DFT results

| compound | symmetry | case | functional | remark | result |
|---|---|---|---|---|---|
| reaction NiCp2* → Ni(Cp)* + (Cp)* on Ni/Si-terminated NiSi(111) precovered with 2.6 N(CH3)2 per nm² | - | 1.54 nm² cell | optB88-vdW//rev-vdW-DF2 | the same calculation in rev-vdW-DF2 missed its lab check on clean surfaces' barriers; only an estimate, as no saddle converged | energy barrier for the surface reaction from the adsorbed initial state 1.28 eV |
| Ge(100)-(2×1) + 1 H per dimer atom + 6.3 O/nm² | - | reaction O(g) → O(surface), 1.28 nm² cell | r²SCAN+rVV10 | this method missed its lab check on metals; a rebuilt layer, which a real surface needn't reach | coverage-averaged reaction energy, 0 → this coverage -5.54 eV |
| cubic Sc2O3 | No. 206 | diffusion of interstitial arsenic, path: the lowest for long-range travel, charge -1 | HSE06 | not checked against measurements | migration barrier 1.21 eV; activation volume for migration (positive when the barrier increases with pressure) 3.9 Å³; lowest slope of migration energy vs. tensile biaxial strain in the (001) plane among hop orientations -202 meV/%; rate of change of the diffusion barrier with equibiaxial tensile strain in the (001) plane, highest value over orientations 31 meV/%; lowest (signed) strain coefficient of the migration energy among orientations, under uniaxial tension along [110] -111 meV/%; maximum strain derivative of the migration barrier over orientations, uniaxial stress along [110] (tensile strain positive) 50 meV/% |
| t-ZrO2:Pr (P42/nmc) with 18.8% Pr on the cation sublattice and 4.69% charge-compensating V_O on the O sublattice | - | stress-free, one quasi-random Zr26Pr6O61 cell | r2SCAN | the same calculation in r2SCAN+rVV10 missed its lab check; the tetragonal cell is distorted, and is tetragonal only on average; nearer to cubic than to tetragonal | direction-averaged clamped-strain static permittivity 32.9; lowest principal static κ at fixed strain 28.5; middle eigenvalue of the static dielectric tensor at fixed strain 31.7; highest principal static relative permittivity at constant strain 38.5 |
| zinc blende InAs | - | substitutional vanadium impurity at the indium site, neutral, 2 unpaired electrons, 1e20 defects/cm³ | HSE06 (partly with r²SCAN force constants) + T-matrix and Boltzmann transport | the same calculation in r2SCAN missed its lab check; leaves out scattering by the defect's spin or reorientation | phonon thermal conductivity at 300 K with mean free paths limited to 20 nm by boundary scattering 3.03 W/(m K); phonon thermal conductivity at 300 K with mean free paths limited to 100 nm by boundary scattering 6.49 W/(m K); phonon thermal conductivity at 300 K with mean free paths limited to 1000 nm by boundary scattering 13.2 W/(m K) |
| single gold adatom supported on monolayer PtS2 in the 1T phase | - | - | r²SCAN+rVV10 | this method missed its lab check on metal adatoms; may depend on the cell and k-mesh | adatom binding energy relative to the free atom (negative = bound) -1.398 eV |
| hydroxylated hexagonal La2O3(0001), with 10.0 OH per nm² | - | surface O atom (bonded to 2 La, and to Ta of the adsorbate; 0.2 Å above the adsorbate-free surface's top heavy atom) beside the adsorbed product of the step O-H* + TaCl5 → O-TaCl4* + HCl, coverage 0.83 per nm² | r²SCAN on r²SCAN+rVV10 geometries | one of several forms of this termination; the surface is metastable, as it has a lower form; the product may have lower forms; a little less sure, as it converged slowly | QTAIM charge of O in the presence of the core hole, including the hole's charge -0.64 e |
| organosilicate glass (SiCOH) with CH3/Si = 1/3 (Si30C10O55H30 model) | - | reaction Si-O + CH3OH → Si-OCH3 + H-O of one molecule with one Si-O bond, at one 1.63 Å bond picked for a low product, with the attacked Si bonded to 3 O and 1 C, and the leaving O to 2 Si at an angle of 151° to the bond | r²SCAN+rVV10 | barely checked against measurements; the glass is a bond-switching model; probably about 0.2 eV too low, to judge by coupled cluster on molecules | ΔE‡ (relative to the separated gas molecule and glass) 0.96 eV; ΔE‡ relative to the molecule's lowest minimum beside the bond 1.19 eV |
| In2O3 in the amorphous phase | - | H atom (of a hydroxyl; nearest O at 0.988 and 1.75 Å; its O has In at 2.21 Å (which has 5 O), In at 2.30 Å (5 O), In at 2.37 Å (6 O)) at interstitial H (charge -1; as a hydroxyl; nearest metals In at 2.3 Å, In at 2.6 Å, In at 2.7 Å, In at 2.9 Å and In at 3.0 Å) | LAK on r²SCAN geometries | such values missed their lab check, which had only other elements; a learned potential made the glass; metals trap two of the electrons, and in HSE06 such forms are almost never as stable as charge +1; includes a lasting rearrangement of the glass | ²H quadrupolar coupling constant (C_Q) 0.217 MHz; EFG tensor asymmetry 0.08 |
| Be-doped rock-salt SrO (4 Be replacing Sr in 16 formula units) | - | one quasi-random cell, stress-free, space group P1 | HSE06 on r²SCAN+rVV10 geometries | not checked against measurements | computed Eg 4.96 eV |
| (101) face of alpha-cristobalite SiO2 carrying 4.9 hydroxyls per square nanometre as single silanols | - | C atom (in C8H21HfN2O2; bonded to 3 H and N; one of 2 alike) of the adsorbed product of the step O-Hf(NEtMe)3* + glycol → O-Hf(NEtMe)2(OCH2CH2OH)* + HNEtMe (earlier: Hf(NEtMe)4 binds at O-H and loses NEtMe as HNEtMe), coverage 0.61 per nm² | HSE06 ΔSCF on r²SCAN+rVV10 geometries | not checked against measurements; the product may have lower forms | C 1s core-level shift (CLS) vs. C bonded to 3 H and N in gas-phase TEMAH, averaged over 4 such atoms 0.11 eV |
| cubic InP | No. 216 | point defect P_i, net spin 0 μB at charge +1 and 1 μB at charge 0 | r2SCAN | a lower electronic state was found; one vibration describes it poorly; from an extrapolated curve; such barriers missed their lab check, and real ones can be far lower | Eb,n (classical, CC diagram, q = +1 before capture) 0.30 eV; ΔEb for e⁻ capture (Marcus), initial charge state +1 0.09 eV; Eb (Marcus), hole capture, q = 0 0.00 eV |